{"compound": "monoclinic Na3CrO4", "space_group": "P21", "method": "r²SCAN+U shifted to the HSE06 gap", "long-wavelength limit of the optical refractive index n_∞": 1.70, "optical permittivity ε_opt": 2.91, "refractive index at a wavelength of 589 nm": 1.76, "birefringence in the long-wavelength limit": 0.018, "birefringence at 589 nm": 0.032, "absorption threshold for vertical transitions at α = 1 μm⁻¹ [eV]": 2.55}
{"compound": "orthorhombic SiSeS", "space_group": "Ima2", "method": "r²SCAN+rVV10 shifted to the HSE06 gap", "long-wavelength limit of the optical refractive index n_∞": 2.17, "optical permittivity ε_opt": 4.72, "refractive index at a wavelength of 589 nm": 2.25, "birefringence in the long-wavelength limit": 0.220, "birefringence at 589 nm": 0.239, "Abbe number": 21}
{"compound": "monoclinic RuSbTe", "space_group": "P21", "method": "r²SCAN shifted to the HSE06 gap", "long-wavelength limit of the optical refractive index n_∞": 4.13, "optical permittivity ε_opt": 17.1, "refractive index at a wavelength of 589 nm": 5.13, "birefringence in the long-wavelength limit": 0.256, "birefringence at 589 nm": 0.354, "absorption threshold for vertical transitions at α = 1 μm⁻¹ [eV]": 1.61}
{"compound": "orthorhombic Cu3PSe2S2", "space_group": "Pmn21", "method": "r²SCAN shifted to the HSE06 gap", "long-wavelength limit of the optical refractive index n_∞": 2.99, "optical permittivity ε_opt": 8.97, "refractive index at a wavelength of 589 nm": 3.51, "birefringence in the long-wavelength limit": 0.133, "birefringence at 589 nm": 0.382, "absorption threshold for vertical transitions at α = 1 μm⁻¹ [eV]": 1.69}